crystal  symmetry  functional  spin-fluctuation repulsion μs
Y2Sc3Rh2  No. 12  LDA  0.51
HfNi4Pd  No. 216  LDA  0.44
Rh3Te8  No. 148  LDA  0.06